Within rev-vdW-DF2, acetic acid adsorbed on TiN(111), with a full layer of O in the places of the next N (intact molecule, surface coverage 1.08 nm^-2) (remark: not checked against measurements; an idealized termination; at best metastable, as a reacted form is lower in r2SCAN+rVV10; a bond of the surface opens) is found to have an adsorption energy (negative if bound) of -0.71 eV. Within r2SCAN+rVV10, BF3 adsorbed on bare Mo(110) (coverage 0.89 per nm², intact) (remark: this method missed its lab check) is found to have an adsorption energy (negative if bound) of -0.89 eV. Within ωB97M-V//r2SCAN+rVV10, atomic oxygen adsorbed on the GaN(10-10) surface with one OH on each topmost Ga atom and one H on each topmost N atom (coverage of 1.01 nm⁻²) (remark: not checked against measurements; a bond of the surface opens) is found to have an adsorption energy (negative if bound) of -2.08 eV and an adsorption energy relative to ½ O2 of 0.60 eV. SF4 adsorbed on hydroxylated monoclinic HfO2(-111), with 2.3 terminal OH and 2.3 bridging OH per nm² (coverage 0.76 per nm², intact) was studied in HSE06-D3//r2SCAN+rVV10 (remark: not checked against measurements; partly dissociated, with a bond stretched by over 18%; at best metastable, as a reacted form is lower in r2SCAN+rVV10), where its adsorption energy (negative if bound) equals -1.09 eV. Within rev-vdW-DF2//r2SCAN+rVV10, clean p(2×2) Ge(100) with tilted (buckled) surface dimers and adsorbed CH2 (intact molecule, surface coverage 0.78 nm^-2) (remark: the same calculation in r2SCAN+rVV10 missed its lab check; at best metastable, as a reacted form is lower in r2SCAN+rVV10) is found to have an adsorption energy (negative if bound) of -3.89 eV. NH adsorbed on hydroxylated monoclinic ZrO2(-111), with 4.5 bridging OH per nm² (coverage 0.75 per nm², intact) was studied in RPBE-D3//r2SCAN+rVV10 (remark: not checked against measurements), where its adsorption energy (negative if bound) equals -1.94 eV. Within RPA+rSE@PBEsol//r2SCAN+rVV10, EtSH adsorbed on Si(100)-(2×1), with one H on each dimer atom (intact molecule, surface coverage 0.85 nm^-2) (remark: not checked against measurements) is found to have an adsorption energy (negative if bound) of -0.30 eV. Within r2SCAN+rVV10, Si2Cl6 adsorbed on bare MgO(100) (coverage 0.71 per nm², intact) (remark: not checked against measurements; a bond of the surface opens) is found to have an adsorption energy (negative if bound) of -1.79 eV.